Simulation summary

| Formula | System | Method | Remark | Result |
|---|---|---|---|---|
| dimerized Si(100)-(2×1) with one terminal Si-H bond per dimer atom | etch step (*Si)2(*SiH)CH + H(g) → (*Si)2CH2 + *SiH• (H• breaking the C-Si dimer bond, from the C side; C in place of the reacting Si atom), 1.18 nm² cell | r²SCAN+rVV10 | not checked against measurements | reaction energy from separated reactants to product -2.08 eV |
| α-cristobalite SiO2(101) with 4.9 single silanols per nm² | etch step (*O)3HfF + HCl(g) → (*O)2HfClF···*OH (HCl adding across the Hf-O back bond; Hf in place of the reacting Si atom), 1.63 nm² cell | RPBE//r²SCAN+rVV10 | not checked against measurements | reaction energy from separated reactants to product -0.14 eV; product energy relative to the separated reactants at the best site found -0.49 eV |